With HSE, we obtain for LaSmRh<sub>4</sub>Si<sub>4</sub> (space group Cmmm, #65) ((010) biaxial strain, ε = +1%) a density of electronic states g(E) within roughly 0.2 eV on either side of the Fermi level of 0.484 states/eV per atom and a spin polarisation in the vicinity of the Fermi level of 30.54 %.

Calculations on zincblende TiC (space group F-43m, #216) with r²SCAN yield a Hill-averaged shear modulus G<sub>H</sub> of 46.65 GPa, an isotropic Young's modulus in the Voigt–Reuss–Hill (VRH) scheme of 128.4 GPa, an energy relative to the rock-salt phase of 671.1 meV atom⁻¹, a ν<sub>H</sub> of 0.376 and a polycrystalline longitudinal sound velocity of 7.884 km s⁻¹. When TiC (Fm-3m) is measured, the shear modulus is 186 GPa (single crystal, 298 K, carbon-deficient, C/Ti 0.91), the Young's modulus is 462 GPa (298 K, average value) and the longitudinal speed of sound is 10.12 km/s (ceramic, ultrasonic pulse-echo). When TiC (face centered cubic, Fm-3m) is measured, the Poisson's ratio is 0.19.